DFT results

Task: estimate the r²SCAN result for Si3Ge (P-4m2) containing 1.5×10²¹ Al atoms/cm³ in place of 4.17% of the Si atoms (ordered alloy, periodic array of neutral dopants, site beside 2 Si and 2 Ge, at the undoped r2SCAN lattice, site symmetry mm2, no spin-orbit coupling) (remark: not checked against measurements; another form is close in energy, and other methods may prefer it).
Answer: EV − EF 0.388 eV and EC − EF 0.854 eV

Task: estimate the r²SCAN result for SiGe (space group F-43m) doped with 2.2×10²⁰ cm⁻³ B occupying 0.926% of the Si sublattice (ordered alloy supercell, periodic charge-neutral doping, pristine r2SCAN lattice constants, SOC not included) (remark: not checked against measurements).
Answer: EV − EF (undoped host with the same number of holes in jellium) 0.137 eV

Q: What does HSE06 on r²SCAN geometries give for Ga-doped SiGe (F-43m, 6.25% of Si sites substituted, 1.5×10²¹ cm⁻³) (ordered alloy supercell, periodic charge-neutral doping, pristine r2SCAN lattice constants, SOC not included) (remark: not checked against measurements)?
A: The EV − EF is 0.422 eV and the EC − EF is 1.403 eV.

Task: estimate the LAK on r²SCAN geometries result for Ge (Fd-3m) with B on 1.56% of the Ge sites (6.8×10²⁰ cm⁻³) (periodic array of neutral dopants, at the undoped r2SCAN lattice, no spin-orbit coupling, conduction band edge taken at L) (remark: not checked against measurements).
Answer: EV − EF 0.316 eV and EC − EF 1.037 eV

Q: What does TASK on r²SCAN geometries give for InP (space group F-43m) doped with 6.1×10²⁰ cm⁻³ C occupying 3.12% of the P sublattice (periodic doping, neutral charge state, lattice vectors held at pristine r2SCAN+rVV10 values, SOC off) (remark: not checked against measurements)?
A: The rigid-band EV − EF of the undoped host at the same hole density is 0.183 eV and the Fermi-level density of states N(EF) for the same number of holes in rigid host bands is 5.1e+21 per eV per cm³.

Q: What does r²SCAN on r²SCAN+rVV10 geometries give for 2H-WS2 (P63/mmc) with N on 2.08% of the S sites (7.7×10²⁰ cm⁻³) (bulk layered crystal, periodic array of neutral dopants, at the undoped r2SCAN+rVV10 lattice, no spin-orbit coupling) (remark: not checked against measurements)?
A: The EV − EF (undoped host with the same number of holes in jellium) is 0.423 eV.

Task: estimate the HSE06 on r²SCAN+rVV10 geometries result for 2H-WS2:V (P63/mmc, [V] = 7.7×10²⁰ cm⁻³, 4.17% of W sites) (layered crystal in bulk form, neutral dopant superlattice, r2SCAN+rVV10 cell parameters of the undoped host, SOC excluded) (remark: not checked against measurements).
Answer: EV − EF 0.440 eV and EC − EF 1.924 eV

Q: What does r²SCAN give for GaAs (space group F-43m) doped with 3.4×10²⁰ cm⁻³ Si occupying 1.56% of the As sublattice (periodic neutral impurities, r2SCAN lattice of the undoped host, spin-orbit coupling neglected) (remark: not checked against measurements)?
A: The EV − EF is 0.140 eV and the EC − EF is 1.047 eV.